Calculated properties

Calculations on the reaction BH2* → BH* + H* (decomposition of an adsorbed fragment; the group's H moves to a surface Si atom that is three or more bonds from its site, and its B atom bonds to a surface Si atom that is two bonds from its site) at the two atoms of one dimer (Si-BH2 and Si-H) on otherwise bare Si(001)-2×1 with one Ge atom in the nearest like top site that isn't bonded to the site (2.36 nm² supercell) with RPBE//r2SCAN+rVV10 (remark: not checked against measurements; a bare dimer is flat rather than buckled in some state; the surface rearranged as it relaxed) yield an energy of reaction of -0.27 eV and a reaction energy to the product, at the best site found of -0.64 eV. Calculations on SiCl(ads) + H(ads) → HCl(ads) + Si(ads) on Si-terminated tetragonal MoSi2(112) with optB88-vdW//rev-vdW-DF2 (remark: not checked against measurements; the surface itself rearranges) yield a surface reaction energy ΔE, each adsorbate in its own cell of 1.19 eV. Calculations on the reaction Hf(NEtMe)4 → HfC12H32N4(H)* (in which the surface's O-H bond parts, with what it took from the surface in brackets; Hf(NEtMe)4 = tetrakis(ethylmethylamido)hafnium) at a full inhibitor layer of bis(dimethylamino)dimethylsilane (bound by SiMe2(NMe2)2 + H* → SiC4H12N* + C2H7N; 1.7 per nm²) on amorphous HfO2 with 6.7 OH per nm² (1.19 nm² cell) with HSE06-D3(BJ)//r2SCAN+rVV10 (remark: not checked against measurements; a product has no bond to the surface, and might desorb; one patch of a glass that a learned potential made) yield a reaction energy with the products still adsorbed, referenced to the separated reactants of -0.77 eV. Calculations on the reaction [C5H9O2]* + HfCp(NMe2)3 → NMe2* + [C5H9O2]Hf(C5H5)(NMe2)2 (HfCp(NMe2)3 = (cyclopentadienyl)tris(dimethylamido)hafnium) at a full inhibitor layer of pivalic acid (bound by tBuCOOH + OH* → C5H9O2* + H2O; 2.8 per nm²), less one molecule per cell, on amorphous SiO2 with 4.1 OH/nm² (surface cell area 1.45 nm²) with ωB97M-V//r2SCAN+rVV10 (remark: not checked against measurements; one patch of a glass that a learned potential made; the slab has a lower form) yield a reaction energy with the products still adsorbed, referenced to the separated reactants of -1.87 eV and an E(separated products) − E(separated reactants) of -0.60 eV. Calculations on the reaction OctSH → C8H17S* + H* (by S-H scission, with the H going to the surface's N; OctSH = 1-octanethiol) on TiN(100) (clean surface) (surface cell area 1.78 nm²) with rev-vdW-DF2//r2SCAN+rVV10 (remark: not checked against measurements) yield a reaction energy with the products still adsorbed, referenced to the separated reactants of -1.28 eV. Calculations on surface decomposition of CH3CH2CH3* to CH3CH2CH2* + H* on the Si termination of CoSi2(111) with RPBE//rev-vdW-DF2 (remark: not checked against measurements) yield a surface reaction energy ΔE, each adsorbate in its own cell of 0.13 eV. Calculations on the reaction Si-Si + NH3 → Si-NH2 + H-Si of one molecule with one Si-Si bond in Si44O66 model of amorphous SiOₓ with x = 1.5 (selected typical bond: 2.29 Å, target Si coordination: 2 O and 2 Si, leaving Si coordination: 1 O and 3 Si, angles to the bond at the leaving atom: 101°, 104°, 110°) with r2SCAN+rVV10 (remark: this method missed its lab check on reaction energies; the glass is a bond-switching model) yield an energy of the product minus that of the free molecule plus the empty glass of 0.60 eV. With HSE06-D3(BJ)//r2SCAN+rVV10, we obtain for the reaction H* + H* → H2(g) (recombinative desorption) at neighbouring atoms of two dimers in one row (Si-H and C-H) on H-passivated Si(001)-(2×1) (2.36 nm² supercell) (remark: not checked against measurements) a reaction energy with products at infinite separation of 2.89 eV, a ΔE_rxn (adsorbed products, before desorption) of 2.82 eV and a desorption energy of the gas-phase product of 0.08 eV. With RPBE//rev-vdW-DF2, we obtain for the dissociation of adsorbed COH into adsorbed CO and H on the Al/Sc-terminated Al3Sc(111) surface (remark: not checked against measurements) a surface reaction energy ΔE, each adsorbate in its own cell of -1.19 eV. Calculations on the reaction Al(CH3)BrCl* → AlBrCl* + CH3* on Al-terminated Al3Ti(110) with RPBE//rev-vdW-DF2 (remark: this method puts whole depositions too far uphill) yield a surface reaction energy ΔE, each adsorbate in its own cell of 0.25 eV. With r2SCAN+rVV10//rev-vdW-DF2, we obtain for splitting of CHCHCHCHCHC* into CHCHCHC* and C2H2* on Al-terminated γ-TiAl(110) (remark: not checked against measurements; the slab's lower magnetic state isn't used) a surface reaction energy ΔE, each adsorbate in its own cell of -0.75 eV. With optB88-vdW//r2SCAN+rVV10, we obtain for the reaction Ru(PhEt)(Et-chd·H)* + H2 → RuH(PhEt)(Et-chd·H)* + H* (with that H on an atom that held the fragment) on noncrystalline Al2O3 having OH at an areal density of 7.2 per nm², plus the surface species produced by O-H* + Ru(PhEt)(Et-chd) → O-Ru(PhEt)(Et-chd·H)* (surface cell area 1.11 nm²) (remark: not checked against measurements; a product has no bond to the surface, and might desorb; one patch of a glass that a learned potential made; other bonds change too; the reference surface relaxed to a lower form; the slab has a lower form; the surface rearranged as it relaxed) a reaction energy with the products still adsorbed, referenced to the separated reactants of -1.03 eV.